optB88-vdW//rev-vdW-DF2 gives SiHCH3* → SiCH3* + H* on the Si-terminated Mo3Si(110) surface (remark: not checked against measurements) a Δ_rE for separately adsorbed species of 0.31 eV.
RPBE//r²SCAN+rVV10 gives the reaction H* + H* → H2(g) (recombinative desorption) at the two atoms of one dimer (Si-H and Si-H) on otherwise adsorbate-free Si0.5Ge0.5(001)-2×1 (surface cell area 2.46 nm²) (remark: not checked against measurements; one random arrangement of the alloy) a reaction energy including product desorption of 1.57 eV, a surface reaction energy excluding product desorption of 1.60 eV and a desorption energy of the gaseous product of -0.02 eV.
r²SCAN+rVV10//rev-vdW-DF2 predicts that CH2NH2* → CH2NH* + H* on the Si-terminated CoSi2(111) surface (remark: not checked against measurements) has a Δ_rE for separately adsorbed species of -0.38 eV.
PBE0-D3(BJ) on r²SCAN+rVV10 geometries gives the reaction Si-Si + H2O → Si-OH + H-Si of one molecule with one Si-Si bond in x = 1.5 composition of a-SiOₓ modeled by Si44O66 (at one 2.41 Å bond picked for a low transition state, with the attacked Si bonded to 2 O and 2 Si, and the leaving Si to 4 Si at angles of 97°, 118° and 121° to the bond) (remark: the same calculation in r2SCAN+rVV10 missed its lab check on reaction energies; the glass is a bond-switching model) an E(product) − E(empty glass) − E(free molecule) of -0.21 eV.